DFT results

Q: What does HSE give for weberite-type O7TaY3 (space group C222_1, no. 20)?
A: The formation energy is -3.6 eV per atom.

Task: estimate the r²SCAN result for Mg7Sn (space group P-6m2).
Answer: formation energy 0.0 eV per atom

Task: estimate the HSEsol result for Ga4S8Sn (space group R3m, no. 160).
Answer: formation energy -0.6 eV per atom

Q: What does r²SCAN+U give for Mg2MnNb2O8 (space group C2/c, no. 15)?
A: The formation energy is -2.9 eV per atom.

Task: estimate the r²SCAN result for Au3Ta (space group P4/nmm, no. 129).
Answer: formation energy -0.1 eV per atom

Q: What does r²SCAN give for CaNb2O4 (space group Pbcm, no. 57)?
A: The formation energy is -2.9 eV per atom.

Q: What does r²SCAN give for Ca2O8Zr3 (space group C2/m, no. 12)?
A: The formation energy is -3.6 eV per atom.

Task: estimate the r²SCAN result for Ag2BInSe4 (space group I-4, no. 82).
Answer: formation energy -0.3 eV per atom